Computed values

Zn8HfTi7N16 (P1, #1) by r2SCANh -> theoretical band-gap energy (incl. SOC) 3.45 eV, D_calc 5.41 g cm⁻³, energy relative to competing phases 10 meV/atom
Ga27As25N2 (P1, #1) by DFT-HSE06 -> theoretical band-gap energy (incl. SOC) 0.72 eV, D_calc 5.33 g cm⁻³, energy relative to competing phases 62 meV/atom
Mg15CdSe8S8 (Fmm2, #42) by r2SCANh -> theoretical band-gap energy (incl. SOC) 3.74 eV, D_calc 2.89 g cm⁻³, energy relative to competing phases 30 meV/atom
Lu16HfZr15O56 (Cm, #8) by DFT-HSE06 -> theoretical band-gap energy (incl. SOC) 5.80 eV
CaZn15Nb8N24 (P1, #1) by r2SCANh -> theoretical band-gap energy (incl. SOC) 3.09 eV, D_calc 5.70 g cm⁻³, energy relative to competing phases 12 meV/atom
CaHf15O31 (P1) by DFT-HSE06 -> theoretical band-gap energy (incl. SOC) 4.67 eV
Tl24CdZn7Cl40 (I-4m2, #119) by HSEsol -> theoretical band-gap energy (incl. SOC) 3.66 eV, D_calc 5.78 g cm⁻³, energy relative to competing phases 4 meV/atom
Y8ZrTi3Sn4O28 (P2/m, #10) by r2SCANh -> theoretical band-gap energy (incl. SOC) 4.35 eV, D_calc 5.72 g cm⁻³, energy relative to competing phases 16 meV/atom
Zn15SnGe16O48 (R3) by r2SCANh -> theoretical band-gap energy (incl. SOC) 1.54 eV, D_calc 6.31 g cm⁻³, energy relative to competing phases 52 meV/atom
Mg7HgIn8Se16S4 (P3m1, #156) by HSE06+D3 -> theoretical band-gap energy (incl. SOC) 1.41 eV, D_calc 5.14 g cm⁻³, energy relative to competing phases 58 meV/atom
YIn23Al8P32 (P-42m) by r2SCANh -> theoretical band-gap energy (incl. SOC) 2.23 eV, D_calc 4.20 g cm⁻³, energy relative to competing phases 37 meV/atom
Ba15MgSn8O32 (Cm, #8) by r2SCANh -> theoretical band-gap energy (incl. SOC) 4.23 eV, D_calc 6.47 g cm⁻³, energy relative to competing phases 48 meV/atom
TiSn7O16 (Pmmm, #47) by DFT-HSE06 -> theoretical band-gap energy (incl. SOC) 3.44 eV
Ga11Si36C36BiN12 (Cm, #8) by DFT-HSE06 -> theoretical band-gap energy (incl. SOC) 1.71 eV
Ba12Sr3CaTi16O48 (I4mm, #107) by r2SCANh -> theoretical band-gap energy (incl. SOC) 3.11 eV, D_calc 5.73 g cm⁻³, energy relative to competing phases 11 meV/atom
InAl15C8S8 (C2) by r2SCANh -> theoretical band-gap energy (incl. SOC) 2.59 eV, D_calc 2.93 g cm⁻³, energy relative to competing phases 37 meV/atom
NaCu15Mo8O32 (C2) by r2SCANh -> theoretical band-gap energy (incl. SOC) 2.16 eV, D_calc 4.90 g cm⁻³, energy relative to competing phases 56 meV/atom
Sr8Hg8OS15 (P1, #1) by HSEsol -> theoretical band-gap energy (incl. SOC) 3.15 eV, D_calc 5.05 g cm⁻³, energy relative to competing phases 96 meV/atom
Ba8Sr7CaTi16O48 (I4mm) by r2SCANh -> theoretical band-gap energy (incl. SOC) 3.12 eV, D_calc 5.52 g cm⁻³, energy relative to competing phases 15 meV/atom
Mg8HgCd15Se16S8 (P1, #1) by HSEsol -> theoretical band-gap energy (incl. SOC) 2.18 eV, D_calc 4.79 g cm⁻³, energy relative to competing phases 45 meV/atom
In12Sb3PO28 (C2/m, #12) by DFT-HSE06 -> theoretical band-gap energy (incl. SOC) 2.22 eV, D_calc 7.14 g cm⁻³, energy relative to competing phases 94 meV/atom
Lu12TaSb3O28 (C2/m, #12) by r2SCANh -> theoretical band-gap energy (incl. SOC) 4.74 eV, D_calc 9.30 g cm⁻³, energy relative to competing phases 4 meV/atom
LuAg16Al8B7S32 (I-4, #82) by B3LYP -> theoretical band-gap energy (incl. SOC) 3.16 eV, D_calc 4.14 g cm⁻³, energy relative to competing phases 97 meV/atom
Ba16HfSn7O32 (C2/m, #12) by r2SCANh -> theoretical band-gap energy (incl. SOC) 4.52 eV, D_calc 6.75 g cm⁻³, energy relative to competing phases -1 meV/atom